Formula	Space group	System	Functional	Remark	Highest zone-center phonon [cm⁻¹]
rhombohedral Al₂HfN₂	No. 166	-	rVV10	without LO-TO splitting	476
trigonal TlGa₄AlP₆	No. 156	-	PET-OMat-S (machine-learned potential)	without LO-TO splitting	434
tetragonal SrMgBiH	No. 129	-	HSE06	without LO-TO splitting	780
SbN9	R-3	at 8 GPa	r2SCAN+D3(BJ)	without LO-TO splitting	2249
BaLaCu4	P6/mmm	on the lattice of BaLaZn4	r2SCAN	without LO-TO splitting	118
hexagonal NiO₂	No. 186	+1.5% biaxial strain in the (0001) plane	rVV10	doubtful: it relaxed to a cell whose proportions differ from the given one's by over 8%; without LO-TO splitting	612
Ra2AuInO4	P4/mmm	+1.5% biaxial strain in the (110) plane, other dimensions held	PBEsol	without LO-TO splitting	602
monoclinic ZrTaTiSi₆	No. 3	-	PBEsol	without LO-TO splitting	395